Computed values

* wurtzite AlN, Ge-on-Al substitution: r2SCAN unpaired electrons (charge +1) 0.0, unpaired electrons (charge 0) 1, unpaired electrons (charge -1) 0.0
* cubic BAs, F interstitial: r2SCAN (remark: the spin is unsure; a lower state may be missing) unpaired electrons (charge +1) 0.0, unpaired electrons (charge 0) 1, unpaired electrons (charge -1) 0.0, local moment on the F atom (charge 0, in its PAW sphere) 0.04 μB
* cubic diamond (C), Al substitutional: r2SCAN (remark: the spin is unsure) unpaired electrons (charge +1) 2, unpaired electrons (charge 0) 1, unpaired electrons (charge -1) 0.0, local moment on the Al atom (charge +1, in its PAW sphere) 0.11 μB, local moment on the Al atom (charge 0, in its PAW sphere) 0.04 μB
* low quartz (SiO₂), F interstitial: r2SCAN (remark: the spin is unsure; a lower state may be missing) unpaired electrons (charge 0) 1, unpaired electrons (charge -1) 0.0, local moment on the F atom (charge 0, in its PAW sphere) 0.07 μB
* tetragonal perovskite BaTiO₃, Cr-on-Ba substitution: r2SCAN (remark: the perfect host is probably unstable at 0 K) unpaired electrons (charge +4) 0.0, unpaired electrons (charge +3) 1, unpaired electrons (charge +1) 3, unpaired electrons (charge 0) 4, local moment on the Cr atom (charge +3, in its PAW sphere) 1.06 μB, local moment on the Cr atom (charge +1, in its PAW sphere) 2.60 μB
* zinc-blende InP (F-43m), Ag on In's site: r2SCAN+rVV10 (remark: the spin is unsure) unpaired electrons (charge -1) 1, unpaired electrons (charge -2) 0.0
* Al1 As4 In3 (No. 215), Ge-on-As substitution, an ordered alloy: r2SCAN+rVV10 unpaired electrons (charge 0) 1, unpaired electrons (charge -1) 0.0, local moment on the Ge atom (charge 0, in its PAW sphere) 0.17 μB
* zinc-blende CdTe (No. 216), Pt-on-Cd substitution: r2SCAN+rVV10 (remark: the spin is unsure) unpaired electrons (charge 0) 2, unpaired electrons (charge -1) 1, local moment on the Pt atom (charge 0, in its PAW sphere) 0.75 μB, local moment on the Pt atom (charge -1, in its PAW sphere) 0.44 μB
* Cu2 O1 (No. 224), Ti interstitial: r2SCAN (remark: the spin is unsure; a lower state may be missing) unpaired electrons (charge +3) 1, unpaired electrons (charge +2) 0.0, local moment on the Ti atom (charge +3, in its PAW sphere) 0.46 μB
* B-Nb₂O₅, Ti interstitial: r2SCAN (remark: the spin is unsure; a lower state may be missing) unpaired electrons (charge +4) 0.0, unpaired electrons (charge +3) 1
* β-Si3N4 (P63/m), interstitial Ta: r2SCAN (remark: the spin is unsure; a lower state may be missing) unpaired electrons (charge +4) 1, unpaired electrons (charge +3) 2, unpaired electrons (charge +2) 3, unpaired electrons (charge +1) 2, unpaired electrons (charge 0) 1, unpaired electrons (charge -1) 0.0
* O6 Pb2 Ti1 Zr1 (No. 160), Al-on-Ti substitution: r2SCAN unpaired electrons (charge 0) 1, unpaired electrons (charge -1) 0.0